First-principles data

LaHf2NbO8 [I-4] by DFT-PBEsol → V/N 12.2 Å³/atom
Ir2SbAsSe2 [P2_1], -2.25% strain along [001], no Poisson relaxation by DFT-PBEsol → total (electronic + ionic) dielectric constant 22.9